First-principles data

Compound; Symmetry; Case; Theory; Remark; Result
stannite-type Cu2FeGeS4; -; neutral antisite iron on the germanium sublattice, 32 atoms per supercell; DFT-PBEsol; not the ground state; "density of states within about 0.4 eV of the Fermi energy 0.529 states/eV per atom; spin polarisation of the electronic states near the Fermi level -36.59 %; total spin moment per cell 19.06 Bohr magnetons; largest local spin magnetic moment μ_spin 3.108 Bohr magnetons"
tetragonal LaIn6; P4/nbm, No. 125; -; DFT (LDA); -; density of states within about 0.4 eV of the Fermi energy 0.250 states/eV per atom